We ran DFT-r2SCAN on an additional F atom in a-Ta4N (energetically preferred site, mean of the cells) (remark: a most stable site has a host atom moved to another place, and a lower one may have been missed; a learned potential made the glass) and found that its r_min from F to the host is 2.10 Å and its CN of F is 3.3.